Computed values

Crystal  Space group  Theory  Formation energy per atom [eV atom⁻¹]
InAlAsSb  P4/mmm, no. 123  DFT-LDA  0.0